Computed values

| crystal | symmetry | case | method | density of states N(E) averaged over approximately EF ± 0.2 eV [states/eV per atom] |
|---|---|---|---|---|
| C54 TiSi2 | Fddd | (100) surface, 6.0 Å film | DFT-LDA | 0.731 |